CaNiO2 in P4/mmm
functional: SCAN
calculated band gap: 0.0 eV

coesite (O2Si) in C2/c, +1.6% (010) biaxial strain, out-of-plane dimension fixed
functional: DFT (r2SCAN)
electron effective mass: 0.47 electron masses
measured: O2Si (amorphous): electron mass = 0.5 m_e (film, tunnelling effective mass, thermally grown thin oxide, Fowler-Nordheim tunnelling)